a perfect crystal of fcc Cu, pulled normal to (551) at 0 K with the lateral lattice held and no shear, in its smallest cell, which allows no slip, tension positive
functional: RPBE
normal stress σ at a strain of 0%: 0.1 GPa
normal stress σ at a strain of 3%: 4.8 GPa
normal stress σ at a strain of 6%: 8.5 GPa
normal stress σ at a strain of 9%: 11.4 GPa
normal stress σ at a strain of 12%: 13.5 GPa
normal stress σ at a strain of 15%: 14.7 GPa

(103)[010] symmetric tilt grain boundary in C11b MoSi2, uniaxial strain along the GB normal at 0 K with no lateral strain, 36-site bicrystal supercell, shortest dimension 3.2 Å, 12 Å between GBs, E$_{cut}$ = 450 eV, zero strain at the clean bicrystal length, positive in tension
functional: RPBE
normal stress σ at a strain of 14.25%: 30.6 GPa